{"formula": "Ru (ruthenium)", "sg": "P63/mmc", "case": "substitutional-interstitial Cu-O pair (Cu on the Ru site), 96-atom host supercell, defects separated by 1.80 Å, no host atom adjacent to both, 3 ruthenium atoms next to the oxygen", "xc": "r²SCAN", "remark": "not checked against measurements; the interaction reaches far, so further shells and periodic images may matter", "binding energy (positive for attraction) [eV]": 0.525}